Task: estimate the r²SCAN result for L12-ordered Cu₃Ag.
Answer: ΔHf 0.1 eV atom⁻¹